Simulation summary

crystal & space group & method & valence-band separation E$_{v1}$ − E$_{v2}$ [eV] \\
\hline
K2AuInCl6 & P1 & r2SCAN+rVV10 & 0.14 \\
Hf15SiO32 & P1 & DFT-r2SCAN & 0.07 \\
K$_2$AgGeBr$_5$ & #36 & r2SCAN+rVV10 & 0.08 \\
ordered InBr$_{0.6}$Cl$_{0.4}$ & #12 & r2SCAN+rVV10 & 0.48 \\
Pt$_3$TeO$_8$ & #186 & DFT-r2SCAN & 1.09 \\
Rb3Sm2ErS6 & C2/m & r2SCAN+rVV10 & 0.00 \\
Ba$_2$SnTe$_3$ & #15 & r2SCAN+rVV10 & 0.00 \\
Ba$_2$CuAgSb$_2$ & #187 & r2SCAN+rVV10 & 0.00 \\
ordered Rb$_{0.75}$K$_{0.25}$Cl & #221 & r2SCAN+rVV10 & 0.00 \\
MgGaRhO$_4$ & #91 & DFT-r2SCAN & 0.03 \\
Cs$_2$RbGaBr$_4$ & #74 & r2SCAN+rVV10 & 0.02 \\
Cs$_2$SnBr$_2$Cl$_2$ & #139 & r2SCAN+rVV10 & 2.36 \\